Calculated properties

## zinc-blende GaP [F-43m], cadmium–vacancy defect pair (Cd_Ga–V_P), charge state +2
r2SCAN meta-GGA results
remark: such values missed their lab check, which had only other elements; one k-point can split like atoms by about 0.3 eV
P 2p binding-energy shift from the defect-free crystal in the initial-state approximation (average of 3 atoms 3.0 Å from the defect center): 0.17 eV
Ga 2p binding-energy shift from the defect-free crystal in the initial-state approximation (average of 3 atoms 3.5 Å from the defect center): 1.31 eV
P 2p binding-energy shift from the defect-free crystal in the initial-state approximation (average of 3 atoms 4.1 Å from the defect center): 0.73 eV
Ga 2p binding-energy shift from the defect-free crystal in the initial-state approximation (average of 3 atoms 4.8 Å from the defect center): 0.31 eV
P 2p binding-energy shift from the defect-free crystal in the initial-state approximation (average of 3 atoms 5.0 Å from the defect center): 0.78 eV